Calculated properties

## rutile tin(IV) oxide, Mo$_\text{Sn}$ center, charge +1, spin 1/2, about D2h symmetry, nucleus: O with 3 Sn at 2.06 to 2.07 Å, 4.97 Å from the atom with the most spin, mean of 4 alike
PBEsol on HSE06 geometries results
isotropic ¹⁷O HFCC: -7.26 MHz
electron–nuclear dipolar coupling constant T for ¹⁷O (A∥ = A$_{iso}$ + 2T): -0.36 MHz
e²qQ/h for ¹⁷O: 6.54 MHz
Voronoi spin population of the atom: 0.003 electrons

## MoO$_{2}$Br$_{2}$* + Al* → MoO$_{2}$Br* + AlBr* on Mo(110) predosed to 14.3 Al per nm², 1.12 nm² cell
optB88-vdW//rev-vdW-DF2 results
remark: the same calculation in rev-vdW-DF2 missed its lab check on clean surfaces' barriers; an adsorbed state may be short-lived; it may split as it lands
activation barrier with respect to the separately adsorbed reactants: 0.44 eV

## H:Si$_{0.5}$Ge$_{0.5}$(100)-2×1 with both atoms of every dimer singly H-terminated, band of the rock of CH2 bonded to C and N (mixed with the rock of CH3 bonded to C; 2 modes per cell) at the reacting site after the step Si-H* + Hf(NEtMe)4 → Si-Hf(NEtMe)3* + HNEtMe, 1.2 nm² cell
DFT (PBEsol) results
remark: not checked against measurements; one random arrangement of the alloy; the product may have lower forms
infrared intensity I$_{⊥}$ (per cell, field perpendicular to the surface plane): 0.6 km/mol

## hydroxylated monoclinic HfO2(001), with 7.6 bridging OH per nm², then modified (OH replaced by Br: 0.9 per nm²), recoil ejection of Br from the surface, kick along the outward normal to the Br atom, which has 1 Br-Hf bond to the surface and is outermost, 1.06 nm² cell at 0 K
PBEsol on r²SCAN geometries results
remark: not checked against measurements
energy required to fully detach neutral Br without re-optimisation of any atomic positions: 5.22 eV

## boron monoarsenide (space group F$\bar{4}$3m), under a constant hydrostatic pressure of 8 GPa, in tension along [111], other stresses relaxed, stress and strain counted from the hydrostatic state
RPBE results
true tensile stress at 15% strain: 33.5 GPa
true tensile stress at 16.6% strain: 33.8 GPa
true tensile stress at 17.5% strain: 33.8 GPa
true tensile stress at 18.8% strain: 33.0 GPa
true tensile stress at 20% strain: 31.3 GPa

## CHCC* → CCC* + H* on Al/Cu-terminated θ-CuAl$_{2}$(101)
rev-vdW-DF2 results
remark: the surface itself rearranges
carbon-hydrogen distance in the activated complex (bond being broken): 1.69 Å
magnitude of the imaginary frequency at the transition state in the rigid-slab approximation: 1130 cm^-1
Q$_{ads}$^TS (Bader, net): -2.91 e
ZPE correction to E$_{a}$,fwd: -0.15 eV

## AB thermal ALD cycle for Co on Co(0001) with A = Co(Me-amd)2 and B = H$_{2}$O$_{2}$, doses: 10 Pa for 2 s then 100 Pa for 10 s, with 5 s purges, Me-amd: N,N'-dimethylacetamidinate
a mean-field microkinetic model on optB88-vdW//rev-vdW-DF2 (worse than guessing on published processes) results
remark: this model missed its lab check; the model has no sink for the precursor's carbon, so any that stays limits growth; saturation is unsure, as dense layers rebuild the surface
ALD window lower temperature limit, 50–400 °C scan: 325 °C

## near-interface V_Si at SiO$_{2}$/4H-SiC(1$\bar{1}$00), 1.9 Å into the 4H-SiC from interface 1, at a site bonded to 4 C
TASK results
remark: one site in one model; the defect moves or rebonds away from this site; its rebonding leaves an atom further out short of a bond; a broken-symmetry spin state; the same calculation in HSE06 missed its lab check
+1/0 trap level above the valence band edge of 4H-SiC: 1.50 eV

## reaction AlH(CH$_{3}$)$_{2}$* → AlH(CH$_{3}$)* + CH$_{3}$* on Al/Sc-terminated Al$_{3}$Sc(111) precovered with 4.3 N(CH$_{3}$)$_{2}$ per nm², 1.16 nm² cell
optB88-vdW//rev-vdW-DF2 results
remark: this method puts whole depositions too far uphill; the layer rearranges into a higher form than its reference, and a lower one may exist
energy of reaction with all species adsorbed separately: -0.04 eV

## amorphous SiO2 with 4.1 OH per nm², reaction O-H* + Ta(NMe2)5 → O-Ta(NMe2)4* + HNMe2 (first ligand exchange), 1.45 nm² cell
r²SCAN+rVV10 results
remark: one patch of a glass that a learned potential made; charges from the smooth valence density
Bader charge Q$_{B}$ (reacting O, TS): -1.52 e
Bader charge Q$_{B}$ (reacting H, TS): 0.61 e
Bader charge Q$_{B}$ (reacting Ta, TS): 2.57 e
Bader charge Q$_{B}$ (reacting N, TS): -1.27 e

## non-crystalline In–Ga–Zn oxide with [In]:[Ga]:[Zn] = 1:3:6, O atom (bonded to 4 Zn; 3.34 Å from the defect) at interstitial H (charge +1; as a hydroxyl; nearest metals Zn at 2.5 Å, Ga at 2.7 Å, In at 2.8 Å, Zn at 3.0 Å and Zn at 3.1 Å)
HSE06 on r²SCAN geometries results
remark: such values missed their lab check; a learned potential made the glass
C_Q (e²qQ/h) of ¹⁷O: -2.51 MHz

## W(CO)6 adsorbed on bare θ-TaN(0001), ending in Ta, coverage 1.12 per nm², intact
r²SCAN+rVV10 results
remark: the surface is metastable, as it has a lower form
shortest bond from adsorbate W to surface Ta: 2.79 Å
shortest bond from adsorbate C to surface Ta: 2.02 Å
shortest bond from adsorbate O to surface Ta: 2.14 Å
largest change in d(W–C) from the free to the adsorbed molecule: 0.350 Å
largest change in d(C–O) from the free to the adsorbed molecule: 0.331 Å

## a-In-Ga-O (cation ratio In:Ga = 1:5), Ga atom (neighbours O at 1.86, 1.91, 2.02 and 2.07 Å; nearest metal Ga at 2.82 Å; 1.81 Å from the defect) with the most spin in its sphere at an O vacancy with one H 3.3 Å away (charge 0; as H on metal; the missing O was bonded to 3 Ga; the metals nearest to the vacant site are Ga at 1.4 Å, Ga at 1.8 Å, Ga at 2.2 Å, Ga at 3.2 Å and Ga at 3.6 Å)
HSE06 on r²SCAN geometries results
remark: not checked against measurements; a learned potential made the glass; this method's Ga and In couplings were 30 to 70% too small in two measured radicals; the isotropic part lacks core polarization; this form is never the stable one in HSE06
A$_{iso}$(⁶⁹Ga): 1801 MHz
smallest-magnitude principal value of the ⁶⁹Ga hyperfine tensor: 1737 MHz
intermediate-magnitude principal value of the ⁶⁹Ga hyperfine tensor: 1738 MHz
⁶⁹Ga hyperfine principal value (largest in magnitude): 1929 MHz

## (2×1)-reconstructed Ge(100) surface with each dimer atom capped by a single H, etch step (*Ge)2(*GeH)Ge(NH2) + HF(g) → (*Ge)2GeF(NH2) + *GeH2 (HF breaking the Ge-Ge dimer bond), 1.28 nm² cell
r²SCAN+rVV10 results
remark: so low a frequency is only rough
TS imaginary frequency (lower bound): 114 cm^-1

## AlN(10-10), with one OH on each top Al and one H on each top N, band of the bend of OH bonded to Al and Hf (the higher in wavenumber of 2 such; one mode per cell) at the reacting site after the step O-H* + Hf(NMe2)4 → O-Hf(NMe2)3* + HNMe2, 0.9 nm² cell
DFT (PBEsol) results
remark: the product may have lower forms
harmonic vibrational frequency: 1030 cm^-1

## uncovered Pt(111) surface, reaction AlMe3 → AlMe2* + Me* (dissociative adsorption), 1.07 nm² cell
RPBE//r²SCAN+rVV10 results
remark: r2SCAN+rVV10 missed its lab check on barriers; a higher saddle may lie on the way; its electronic state is in doubt; other bonds change too; the saddle covers only a later part of the step; the saddle covers only part of the step
reverse activation energy: 0.82 eV

## all-amorphous HfO$_{2}$-on-SiO$_{2}$ stack, Hf atom (bonded to 4 O at 1.95 to 2.09 Å and 2 F at 2.11 to 2.24 Å; bonded to the added F; 0.6 Å into the amorphous HfO2 from the interface) at an O vacancy with added 2 F (charge 0; 0.8 Å into the amorphous HfO2 from the interface) in a stack
PBEsol ΔSCF on HSE06 geometries results
remark: atoms' shifts narrowly missed their lab check; one small model of the interface; includes a wider rearrangement of the stack; the frozen core made Hf's shifts 21% too large in test molecules
Hf 4f binding energy shift relative to the average inside the defect-free amorphous HfO$_{2}$: 0.58 eV
initial-state Hf 4f CLS vs. the mean line of the defect-free a-HfO$_{2}$ interior: 0.30 eV
final-state contribution to the Hf 4f core-level shift relative to the mean line inside defect-free amorphous HfO$_{2}$: 0.28 eV

## tetragonal (P42/nmc) HfO2 with Sc on 3.12% of the cation sites and P on 3.12% of the cation sites, stress-free, one quasi-random Hf30ScPO64 cell
HSE06 on r²SCAN+rVV10 geometries results
remark: the same calculation in r2SCAN+rVV10 missed its lab check
energy relative to the polar orthorhombic Pca2_1 phase: -4.3 meV per formula unit

## 4H-SiC (space group P63mc), vacancy of Si next to interstitial O, on the quasi-cubic site of Si, net spin 1 μB at charge -1 and 0 μB at charge -2, in a metastable form at charge -1
r2SCAN meta-GGA results
remark: the same atoms are lower as another defect; this method missed its lab check
(-2/-1) CTL above the VBM: 2.26 eV
(-2/-1) CTL below the CBM: 0.35 eV

## the aqueous equilibrium [V(H2O)6]³⁺ + C4H4O6²⁻ ⇌ [V(C4H4O6)(H2O)4]⁺ + 2 H2O, ligand, in any protonation state: L-tartrate
r²SCAN-D4/SMD//B3LYP-D4 with no outer waters results
remark: the same calculation in ωB97M-V/SMD missed its lab check; the method's mean absolute error on like measurements is 10.1 log units
log10 of the stability constant at 25 °C: 23.9

## antiparallel bilayer of CdI2-type ZnBr2 on SnSe2 in AbC CbA stacking, sites lettered from the bottom, anions in capitals, strained to a common lattice
DFT-LDA results
remark: not checked against measurements
total energy relative to the AbC AcB stacking: 58.07 meV per unit cell
vertical separation between the closest atomic planes of neighboring layers: 3.761 Å
potential step ΔV (upper minus lower vacuum): 63.6 mV

## a-Ga-Zn-O (cation ratio Ga:Zn = 5:1), Zn atom (bonded to 4 O; 3.28 Å from the defect) at an O vacancy holding one H (charge +1; as H on metal; the missing O was bonded to 3 Ga; nearest metals Ga at 1.6 Å, Ga at 2.0 Å, Ga at 3.0 Å, Ga at 3.1 Å and Zn at 3.3 Å)
HSE06 on r²SCAN geometries results
remark: such values missed their lab check; a learned potential made the glass; includes a lasting rearrangement of the glass; the sign means little, as η is near 1
C_Q (e²qQ/h) of ⁶⁷Zn: -34.6 MHz

## diffusion of the pair of substitutional Sn and a vacancy on Si sites in bulk tetragonal MoSi2
RPBE results
remark: the same calculation in r2SCAN missed its lab check
E$_{m}$: 0.80 eV

## ZnF$_{2}$(110) with a single ZnF$_{2}$ unit added, ligand transfer F* + Sn(acac)2 → acac* + SnF(acac), which hands acac to the added Zn atom (originally bonded to 5 F), 1.65 nm² cell
r²SCAN+rVV10 results
new oxygen–zinc bond length in the product: 1.90 Å

## Ta$_{4}$N$_{5}$ (space group I4/m), Sb$_\text{i}$ center
PBEsol on r²SCAN geometries results
remark: not checked against measurements; a lower, disordered structure isn't counted; a lower resting form isn't counted; it pushes an atom of Ta off its site
heat of solution of Sb from bulk antimony: 6.61 eV

## vitreous GeSe, reaction Ge-Se + H2O → Ge-OH + H-Se of one molecule with one Ge-Se bond, at one 2.37 Å bond picked as typical, with the attacked Ge bonded to 2 Se and 2 Ge, and the leaving Se to 2 Ge at an angle of 107° to the bond
PBE0-D3(BJ) on r²SCAN+rVV10 geometries results
remark: barely checked against measurements; a learned potential made the glass; other bonds change too; probably about 0.2 eV too low, to judge by coupled cluster on molecules; the highest of 2 saddles; includes the molecule's move from another atom, where it may react more easily
reaction barrier measured from the molecule's most stable state beside the bond: 0.99 eV

## elemental ruthenium (space group P6$_{3}$/mmc), Pt randomly substituted for Ru, 12.0 per 100 lattice sites
DFT (PBEsol) results
electronic density of states at the Fermi energy, N(E$_{F}$): 0.78 states/(eV atom)

## amorphous In-Ga-Zn oxide (In:Ga:Zn = 2:1:3), O atom (bonded to 1 In, 1 Ga and 2 Zn; 2.77 Å from the defect) at interstitial H (charge -1; as H on metal; nearest metals In at 1.9 Å, In at 2.5 Å, In at 2.5 Å, Zn at 2.5 Å and Ga at 2.7 Å)
r2SCAN meta-GGA results
remark: not checked against measurements; a learned potential made the glass; usually not the lowest form at this charge; without the cell's charged background, about 0.2 eV higher per unit of positive charge; with the core hole its sign may differ
initial-state chemical shift of the O 1s binding energy from its mean in the defect-free film: 0.43 eV
initial-state O 1s core-level binding energy shift relative to the same atom in the defect-free structure: -0.15 eV

## RhF$_{6}$* + Al* → RhF$_{5}$* + AlF* on Rh(111) predosed to 11.9 Al per nm², 1.01 nm² cell
optB88-vdW//rev-vdW-DF2 results
remark: the same calculation in rev-vdW-DF2 missed its lab check on clean surfaces' barriers; the search may have missed a lower arrangement of the layer; the saddle is mainly another motion than the bond's breaking; further bonds break past the saddle
E$_{TS}$(covered) − E$_{TS}$(clean), both relative to the gas phase: -3.90 eV

## wurtzite GaN (space group P63mc), In on Ga's site next to Mn on Ga's site, charge +1, spin 3/2, about C1 symmetry, nucleus: Mn with 4 N at 1.86 to 1.93 Å, part of the defect and with the most spin
PBEsol on HSE06 geometries results
remark: transition-metal guests' couplings missed their lab check; the orbital term is left out, and may be large
isotropic ⁵⁵Mn HFC a$_{iso}$: -82.0 MHz
⁵⁵Mn anisotropic hyperfine coupling b (A∥ = a + 2b): -23.0 MHz

## alpha-aluminum(III) oxide (space group R$\bar{3}$c), (Ge$_\text{Al}$–Zr$_\text{Al}$) defect complex, charge -1, spin 1/2, about C3 symmetry, nucleus: O with 3 Al at 1.82 to 1.92 Å and 1 Ge at 2.00 Å, 2.0 Å from the atom with the most spin, mean of 3 alike
r²SCAN on HSE06 geometries results
remark: in a test radical the isotropic part was over 25% off the all-electron value
isotropic ¹⁷O HFCC: -55.0 MHz
electron–nuclear dipolar coupling constant T for ¹⁷O (A∥ = A$_{iso}$ + 2T): -11.1 MHz

## reaction Co(acac)2* → Co(acac)* + acac* on Si-terminated CoSi2(111) precovered with 6.1 Co per nm², 1.49 nm² cell, acac: acetylacetonate
rev-vdW-DF2 results
remark: this method missed its lab check on clean surfaces' barriers; the barrier may be too high, as the path starts above the reactants' lowest state
activation barrier relative to the adsorbed reactant: 0.88 eV
TS energy vs. gas-phase reactant: -2.33 eV
E$_{TS}$(covered) − E$_{TS}$(clean), both relative to the gas phase: -0.94 eV